{"formula": "cinnabar mercury telluride", "case": "La_Hg", "xc": "HSE06", "(+1/0) defect level above the top of the valence band [eV]": 0.95, "(+1/0) defect level below the bottom of the conduction band [eV]": 0.00}